Simulation summary

crystal & symmetry & system & method & result \\
\hline
hexagonal Sr$_{3}$Co(CN)$_{3}$ & P6$_{3}$/m, #176 & temperature: 300 & r2SCAN meta-GGA & κ-weighted median phonon MFP (r2SCAN, BTE, 300 K) 16.7 nm \\
Cs2Ni3S4 & P63/mmc & - & r2SCAN+rVV10 & κ-weighted median phonon MFP (r2SCAN, BTE, 300 K) 25.2 nm; isotope-pure κ$_{ph}$ at room temperature, averaged over directions (BTE, r2SCAN) 3.26 W/m·K; Γ$_{4ph}$/Γ$_{total}$ of heat-carrying phonons at room temperature (r2SCAN, BTE) 8 %; lattice thermal conductivity along the most conductive direction at room temperature (BTE, r2SCAN) 4.36 W/m·K \\